Calculated properties

rhodium vanadate (Cmmm), double counting: following, bands: pbesol, kelvin: 600
functional: PBEsol+DMFT at 600 K
percentage of magnetic-ion-derived states at the poorer edge of the DMFT gap Eg, reported as 0 if Eg is zero or set by a wide band: 0.00 %
Z_DMFT: 0.00

FeCoSi (Pnma), double counting: fixed, bands: pbesol, kelvin: 600
functional: PBEsol+DMFT at 600 K with a fixed double counting
percentage of magnetic-ion-derived states at the poorer edge of the DMFT gap Eg, reported as 0 if Eg is zero or set by a wide band: 0.00 %